Task: estimate the r²SCAN result for η2-CuAl (+2.25% biaxial strain in (001), no Poisson relaxation).
Answer: average nearest-neighbor distance 2.476 Å, minimum distance from Cu to its nearest neighbors 2.420 Å and d_max from Cu to its first coordination shell 2.739 Å

Q: What does PBEsol give for layered perovskite Nb₂Sr₂O₇ (Cmc2₁, orthorhombic) ((001) plane strained biaxially by -3%) (remark: doubtful: the cell isn't fully relaxed)?
A: The CBM effective mass is 1.30 m₀.

Task: estimate the PET-OMat-S (machine-learned potential) result for Zr3Ni4Ge4 (Immm) (+4.5% shear strain between [100] and [010]).
Answer: energy relative to the unstrained structure 9.516 meV per atom and shear stress τ 4.451 GPa

Q: What does PBEsol give for K2AlF6 (P-3m1) (at 20 GPa)?
A: The V/N is 10 A^3/atom.